amorphous SiO$_{2}$ bearing 2.1 O-bound trimethylsilyl (TMS) groups and 2.1 OH per square nanometer, band of the O-H stretch of weakly hydrogen-bonded OH bonded to Si (2 modes per cell), slab model with a cell area of 1.5 nm² | DFT-PBEsol (remark: such values missed their lab check in r2SCAN+rVV10; one small patch, and a learned potential made the glass) | harmonic wavenumber (intensity-weighted mean) 3556 cm-1
beta-silicon nitride [P6$_{3}$/m], complex of magnesium on the silicon site and hafnium on the silicon site, charge 0, C1 symmetry, local vibrational mode: the 2nd highest of 4, mostly of atoms other than the defect's Mg | PBEsol at r2SCAN's lattice (remark: may lie within the host's longitudinal optical band) | harmonic wavenumber 1149 cm-1
gaseous ZrI2⁺, doublet, cation of: zirconium diiodide | ωB97X-D3(BJ) | harmonic wavenumber (mode 1 of 3 in ascending order) 55 cm-1 | harmonic wavenumber (mode 2 of 3 in ascending order) 272 cm-1 | harmonic wavenumber (mode 3 of 3 in ascending order) 311 cm-1
hafnium oxide (HfO$_{2}$) [Pca2$_{1}$], complex of interstitial hydrogen and aluminum on the hafnium site, charge -2, C1 symmetry, local vibrational mode: the 2nd highest of 3 | RPBE at r2SCAN's lattice | harmonic wavenumber (96-site cell, one k-point) 1180 cm-1
gaseous IrO2H, name: hydridodioxoiridium | ωB97X-D3(BJ) | harmonic wavenumber (mode 1 of 6 in ascending order) 247 cm-1 | harmonic wavenumber (mode 2 of 6 in ascending order) 349 cm-1 | harmonic wavenumber (mode 3 of 6 in ascending order) 767 cm-1 | harmonic wavenumber (mode 4 of 6 in ascending order) 1058 cm-1 | harmonic wavenumber (mode 5 of 6 in ascending order) 1110 cm-1 | harmonic wavenumber (mode 6 of 6 in ascending order) 2330 cm-1
gaseous TeOBr⁺, singlet, cation of: bromooxotellurium | ωB97X-D3(BJ) | harmonic wavenumber (mode 1 of 3 in ascending order) 206 cm-1 | harmonic wavenumber (mode 2 of 3 in ascending order) 327 cm-1 | harmonic wavenumber (mode 3 of 3 in ascending order) 986 cm-1
germanium (Ge), complex of interstitial hydrogen and a phosphorus substitutional, at the measured lattice, charge 0, C3v symmetry, local vibrational mode: the 2nd highest of 4, a bend or wag of H across its bond to Ge, 2-fold degenerate | DFT-PBEsol (remark: the structure may be metastable in r2SCAN) | harmonic wavenumber (64-site cell, one k-point) 668 cm-1
anatase titanium dioxide, nitrogen on the oxygen site, charge -1, C2v symmetry, local vibrational mode: the only one | PBEsol at r2SCAN's lattice (remark: its lab check passed, but had no case like this; may lie within the host's longitudinal optical band) | harmonic wavenumber 885 cm-1
(001) face of silicon (2×1 structure, rest of the surface covered with H), band of the antisymmetric deformation of SiH3 bonded to Ge (2 modes per cell) at the reacting site after the step SiH3Cl(g) → SiH3* + Cl* (at neighbouring atoms of two dimers in one row (bare Ge and bare Ge)), slab model with a cell area of 2.4 nm² | r2SCAN+rVV10 (remark: the product may have lower forms) | harmonic wavenumber (intensity-weighted mean) 935 cm-1 | harmonic wavenumber with D in place of H 670 cm-1
4H-silicon carbide, complex of interstitial hydrogen and aluminum on the silicon site, 4H polytype, charge 0, Cs symmetry, local vibrational mode: the 3rd highest of 4, mostly of atoms other than the defect's H and Al, in a phonon gap | HSE06 at r2SCAN's lattice (remark: its lab check passed, but had no case like this) | harmonic wavenumber 727 cm-1
hafnon (hafnium silicate), interstitial hydrogen, charge +1, C1 symmetry, local vibrational mode: the 2nd highest of 4, a bend or wag of H across its bond to O | DFT-r2SCAN | harmonic wavenumber 1250 cm-1 | harmonic wavenumber (¹⁸O in place of ¹⁶O at an O 1.00 Å from the defect's H) 1247 cm-1
HfZrO4 [Pc], C on O's site, polar orthorhombic phase, Hf and Zr in alternate (001) planes, charge +2, at a 4-fold site of O, C1 symmetry, local vibrational mode: the 2nd highest of 2, an asymmetric O-C-Zr stretch | RPBE at r2SCAN's lattice (remark: its lab check passed, but had no case like this) | harmonic wavenumber 832 cm-1
gallium arsenide (GaAs), complex of interstitial hydrogen and interstitial hydrogen, charge 0, Cs but nearly D2d symmetry, local vibrational mode: the 4th highest of 4, mainly a rattling of the whole H2 molecule | DFT-r2SCAN | harmonic wavenumber 619 cm-1 | harmonic wavenumber (D in place of H at both of the defect's H) 442 cm-1
hydroxyl-terminated α-Al$_{2}$O$_{3}$(0001) (15.3 μ-OH/nm²), band of the O-H stretch of hydrogen-bonded OH bonded to two Al (the lower in wavenumber of 2 such; one mode per cell) at the reacting site after the step O-H* + Hf(MeCp)2Me(OMe) → O-Hf(MeCp)2(OMe)* + CH4, slab model with a cell area of 1.4 nm² | rev-vdW-DF2 (remark: such values missed their lab check in r2SCAN+rVV10; the product may have lower forms) | harmonic wavenumber 3323 cm-1
monoclinic zirconia, carbon on the oxygen site, charge -2, at a 4-fold site of O, C1 symmetry, local vibrational mode: the only one | HSE06 at r2SCAN's lattice (remark: its lab check passed, but had no case like this; may lie within the host's longitudinal optical band) | harmonic wavenumber 829 cm-1
bixbyite indium oxide [Ia$\bar{3}$], complex of interstitial oxygen and interstitial hydrogen, charge +1, C1 symmetry, local vibrational mode: the 4th highest of 4, mainly a stretch of O-O | DFT-r2SCAN (remark: its lab check passed, but had no case like this) | harmonic wavenumber 920 cm-1 | harmonic wavenumber (¹⁸O in place of ¹⁶O at the defect's O) 895 cm-1 | harmonic wavenumber (¹⁸O in place of ¹⁶O at an O 1.48 Å from the defect's O) 895 cm-1